Simulation summary

Ag3SbO4 (P4_122) was studied in HSE06, where its theoretical smallest direct band-gap energy E_g,dir equals 1.45 eV.